Computed values

[hybrid DFT (HSE06)] TlI3(001) surface (Pnma, orthorhombic), 9.6 Å slab: E_vac − E_CBM = 4.05 eV
[SevenNet-0 (machine-learned potential)] Ca2MgRh2 (P4/mbm): elastic stiffness c44 = 20.50 GPa, Poisson's ratio from the Hill-averaged bulk and shear moduli = 0.392, longitudinal wave speed c_L in a polycrystal = 4.209 km s⁻¹, shear sound speed (polycrystalline) = 1.775 km s⁻¹, Debye temperature derived from elastic moduli = 213.4 K
[DFT (PBEsol)] BeHg4Te5, (010) film, about 9 Å thick (on the ordered crystal's own axes), with Se for the outermost Te: average nearest-neighbor distance = 2.532 angstrom, thickness t measured between outermost atomic centres = 6.804 angstrom, nearest-neighbour separation between a substitutional atom and the host film = 2.185 angstrom
[BEEF-vdW] BaMg2Ag4Zn(11-20) surface (R-3m, rhombohedral), 11.5 Å slab: work function φ = 3.57 eV